Relaxed structures from a DFT study of Hf on Si's site next to Hf on Si's site in SiO2 (P3221)

They can include metastable forms, forms that only their symmetry keeps from distorting, and reference structures, such as a clean host or a free molecule. Many lattices were held, and may come from another functional. Learned potentials proposed many of the starting structures, and made any amorphous part.

A supercell with the defect (2 Hf, 96 O and 46 Si atoms, charge +1, net moment 1 μB), relaxed in HSE06:
144
Lattice="-12.2981 4.2602 0 -2.4596 -12.7805 0 7.3788 4.2602 10.8321" pbc="T T T"
Si -6.051 -1.996 0.023
Si -1.138 -1.903 0.107
Si -8.513 2.31 0.064
O -11.968 -5.855 0.527
O -4.621 -10.266 0.631
O -2.264 -6.1 0.636
O -7.162 -5.947 0.626
O -9.491 -2.052 0.556
O -4.602 -1.736 0.665
O -7.08 2.546 0.764
O -12.008 2.654 0.783
O -12.06 -2.477 1.019
O -2.107 -10.905 1.078
O -4.735 -6.813 1.109
O -9.589 -6.722 1.143
O -7.025 -2.579 1.177
O -2.157 -2.496 1.208
O -9.555 1.823 1.192
O -4.604 1.78 1.17
Si -3.561 -10.774 1.739
Si -11.057 -6.437 1.733
Si -6.17 -6.528 1.768
Si -1.191 -6.525 1.758
Si -8.496 -2.386 1.79
Si -3.619 -2.242 1.837
Si -6.043 1.956 1.853
Si -10.983 2.073 1.888
O -11.69 -7.804 2.29
O -1.492 0.531 2.271
O -6.746 -7.903 2.384
O -1.618 -7.919 2.438
O -6.525 0.513 2.387
O -8.99 -3.728 2.517
O -4.184 -3.596 2.496
O 0.772 -3.582 2.481
O -8.509 -1.166 2.844
O -10.976 -5.38 2.943
O -6.017 -5.448 2.949
O -1.079 -5.379 2.884
O -3.477 -9.705 2.951
O -3.498 -1.09 2.961
O 1.439 -1.137 3.106
O -5.957 2.975 3.128
Si -7.514 -0.091 3.512
Si -2.445 0.016 3.467
Si -7.497 -8.568 3.645
Si -2.566 -8.537 3.594
Si -9.993 -4.314 3.643
Si -5.103 -4.306 3.615
Si -0.169 -4.257 3.601
Si -9.991 4.391 3.588
O -3.238 1.318 3.965
O -3.528 -7.392 4.19
O -8.33 1.117 4.186
O -6.111 -3.256 4.302
O -1.123 -3.155 4.296
O -10.908 -3.146 4.259
O 1.337 1.227 4.257
O -8.459 -7.497 4.361
O 0.762 -4.914 4.741
O -6.65 -0.748 4.703
O -1.558 -0.585 4.671
O -3.973 3.675 4.738
O -8.902 3.956 4.701
O -1.639 -9.08 4.802
O -9.111 -4.993 4.804
O -4.145 -4.917 4.759
Si -3.298 2.3 5.23
Si -3.617 -6.306 5.378
Si 1.278 -6.281 5.409
Si -6.176 -2.103 5.417
Si -1.125 -1.962 5.382
Si 1.371 2.328 5.437
Si -8.546 -6.337 5.482
Hf -8.202 2.415 5.572
O -1.879 2.606 5.932
O -4.71 -1.823 6.024
O 0.33 -1.773 6.038
O 2.85 2.537 6.043
O -2.178 -6.056 6.053
O -7.093 -6.035 6.104
O -9.57 -1.779 6.071
O -4.137 1.495 6.349
O -6.329 2.722 6.427
O -4.625 -6.833 6.521
O 0.278 -6.765 6.576
O -7.151 -2.537 6.628
O -2.167 -2.299 6.573
O 0.461 1.833 6.682
O -7.066 5.942 6.667
O 2.764 -2.392 6.811
Si -6.035 -6.512 7.221
Si -1.174 -6.524 7.225
Si -8.633 -2.373 7.24
Si -3.644 -2.154 7.17
Si -1.03 2.098 7.21
Si 1.238 -2.229 7.291
Si 3.755 1.96 7.251
O -6.932 0.405 7.688
O 3.132 -8.045 7.8
O 3.183 0.543 7.799
O -1.609 0.722 7.845
Hf -5.318 1.465 7.837
O -1.655 -7.898 7.911
O 0.718 -3.629 7.876
O -4.096 4.919 7.941
O -4.002 -3.496 7.963
O -3.706 -0.842 8.181
O -5.865 -5.346 8.321
O -1.135 -5.394 8.377
O 1.192 -1.087 8.435
O -1.095 3.186 8.399
O 3.642 -5.625 8.514
O 3.79 3.006 8.482
O -5.78 3.062 8.816
Si -2.601 0.094 8.928
Si 4.553 -4.395 8.983
Si -0.199 -4.266 9.036
Si -4.979 -4.212 9.033
Si 2.249 -0.012 9.011
Si 2.25 -8.574 9.052
Si -0.138 4.297 9.079
Si -4.923 4.376 9.209
O -3.655 1.299 9.452
O -5.963 -3.09 9.637
O 1.34 -7.395 9.667
O 3.707 -3.219 9.664
O -1.132 -3.113 9.67
O 1.408 1.185 9.665
O -1.044 5.449 9.737
O -5.886 5.501 9.79
O -6.577 -0.569 10.032
O 3.2 -0.687 10.125
O -1.825 -0.624 10.118
O 0.751 -4.889 10.179
O -4.081 -4.834 10.215
O 0.757 3.638 10.247
O 5.678 3.687 10.234
O -3.87 3.822 10.324
Si -6.04 -1.923 10.741
Si 1.3 -6.261 10.82
Si 3.67 -2.07 10.801
Si -1.222 -1.978 10.803
Si -3.59 2.319 10.812
